DFT results

## TiHfIn (space group P4/nmm, tetragonal)
MACE-MPA-0 (machine-learned potential) results
Hill shear modulus: 23.90 GPa
Hill-averaged Young's modulus: 66.24 GPa
single-crystal elastic constant C11: 107.6 GPa
single-crystal elastic constant C12: 97.22 GPa
single-crystal elastic constant C13: 62.97 GPa
single-crystal elastic constant C33: 226.3 GPa

## TlBiCl₆ (space group R3̄m, rhombohedral)
r2SCAN meta-GGA results
V/N: 33.1 Å³ per atom

## CoPtCu₃Al₃ (space group P4mm, tetragonal)
DFT (PBEsol) results
single-crystal elastic constant C13: 154.2 GPa
single-crystal elastic constant C33: 208.9 GPa
single-crystal elastic constant C44: 119.0 GPa
largest atomic spin magnetic moment: 0.580 μ_B
Voigt-Reuss-Hill Poisson ratio ν_VRH: 0.359

## In₃GaAs₂Sb₂ (space group Fmm2, orthorhombic), +0.75% biaxial strain in the (001) plane
PET-MAD-S 1.6 (machine-learned potential) results
V/N: 30.2 Å³ per atom

## ZrTiN2 (space group C2)
RPA@r2SCAN results
heat of formation: -1.76 eV atom⁻¹

## half-Heusler HfPtPb
RPA@r2SCAN results
heat of formation: -0.72 eV atom⁻¹

## Fe6InGe (space group P4/mmm)
r2SCAN meta-GGA results
V/N: 13.0 Å³ per atom

## Sn₆S₅ (space group C2/m, monoclinic), +0.8% uniaxial strain along [001]
DFT (PBEsol) results
density of states within about 0.4 eV of the Fermi energy: 0.303 states/eV per atom
strain energy per atom: 0.144 meV/atom
uniaxial stress (+ tensile, − compressive): 0.262 GPa

## Sc₃CoIn (space group P6₃/mmc, hexagonal)
mBEEF results
remark: doubtful: it includes the strain energy of another functional's geometry
heat of formation: -0.36 eV atom⁻¹

## HfAgCuAl (space group F4̄3m, cubic)
DFT (PBEsol) results
calculated E_gap: 0.00 eV

## C₁₂H₁₂CrO₆ (space group R3, rhombohedral), at 1.5 GPa
r2SCAN+D3(BJ) results
calculated E_gap: 3.58 eV

## MoOBr₂ (molybdenum oxydibromide) (space group C2/m, monoclinic), +3.6% biaxial strain in the (100) plane
r2SCAN meta-GGA results
calculated E_gap: 0.00 eV